{"formula": "MoN", "sg": "#62", "case": "Cl bound to the N vacancy, Cl next to 6 Mo and 7 N", "xc": "r2SCAN", "minimum Cl-Mo distance [Å]": 2.33, "minimum Cl-N distance [Å]": 2.83, "d(Cl–V_N) with the vacancy at the nearest ideal N site [Å]": 0.09}